At the DFT-PBEsol level, FrRuCl2F4 [P-1] (remark: not the ground state; doubtful: the cell and its end members may not have kept one structure) shows a mixing enthalpy with respect to R-3 FrRuF6 and R-3 FrRuCl6 of 8.455 meV per atom.